{"compound": "pristine α-Al2O3(0001)", "system": "F atom (bonded to Mo; F-Mo 1.83 Å; one of 3 alike) of intact adsorbed MoF6, adsorbed at an areal density of 0.73/nm²", "method": "r2SCAN+rVV10", "remark": "partly dissociated, with a bond stretched by over 18%; at best metastable, as a reacted form is lower; a bond of the surface opens", "height above the adsorbate-free surface's top heavy atom [Å]": 2.9}
{"compound": "bare (100)-oriented silicon surface with asymmetric dimers in a primitive (2×2) pattern", "system": "Cl atom (bonded to Ta; Cl-Ta 2.25 Å; one of 2 alike) of intact adsorbed TaCl5, adsorbed at an areal density of 0.85/nm²", "method": "r2SCAN+rVV10", "remark": "partly dissociated, with a bond stretched by over 18%; at best metastable, as a reacted form is lower", "height above the adsorbate-free surface's top heavy atom [Å]": 2.6}
{"compound": "OH-terminated α-cristobalite SiO2(101) bearing 4.9 single Si–OH groups per square nanometer", "system": "C atom (in a molecule with no bond to the surface; bonded to N and 2 C; C-N 1.36 Å, C-C 1.40 to 1.41 Å) of intact adsorbed benzotriazole, adsorbed at an areal density of 0.61/nm²", "method": "r2SCAN+rVV10", "height above the adsorbate-free surface's top heavy atom [Å]": 1.9}
{"compound": "pristine NiAl(110)", "system": "Mo atom (in C5MoO5; bonded to 5 C, and to 2 Ni and 2 Al of the surface) of reacted Mo(CO)6 (split into C5MoO5 (on Al and Ni) and CO (on Ni)), adsorbed at an areal density of 1.08/nm²", "method": "r2SCAN+rVV10", "remark": "other products may be lower", "height above the adsorbate-free surface's top heavy atom [Å]": 2.4}
{"compound": "bare RuAl(110)", "system": "F atom (bonded to Ta; F-Ta 1.88 Å) of intact adsorbed TaF5, coverage 1.00 per nm²", "method": "r2SCAN+rVV10", "height above the adsorbate-free surface's top heavy atom [Å]": 4.1}
{"compound": "(-111)-oriented monoclinic HfO2 after surface hydroxylation (2.3 × 10¹⁴ terminal and 2.3 × 10¹⁴ bridging OH groups/cm²)", "system": "F atom (in F5W; bonded to W, and to Hf of the surface; F-W 2.11 Å, F-surface Hf 2.09 Å) of the adsorbed product of the step O-H* + WF6 → O-WF5* + HF, adsorbed at an areal density of 0.76/nm²", "method": "r2SCAN+rVV10", "remark": "the product may have lower forms", "height above the adsorbate-free surface's top heavy atom [Å]": 0.0}
{"compound": "Ru(0001)-(2×2) with 0.25 ML of O in hcp sites", "system": "N atom (in C6H18N3Sn; bonded to 2 C and Sn; N-C 1.45 Å, N-Sn 2.06 Å) of reacted Sn(NMe2)4 (split into C6H18N3Sn (on Ru) and C2H6N (on Ru)), adsorbed at an areal density of 0.99/nm²", "method": "r2SCAN+rVV10", "remark": "other products may be lower", "height above the adsorbate-free surface's top heavy atom [Å]": 3.1}
{"compound": "clean (110) surface of molybdenum", "system": "C atom (bonded to H, 2 C and Co, and to 2 Mo of the surface) of intact adsorbed CoCp2, adsorbed at an areal density of 0.89/nm²", "method": "r2SCAN+rVV10", "remark": "partly dissociated, with a bond stretched by over 18%", "height above the adsorbate-free surface's top heavy atom [Å]": 1.9}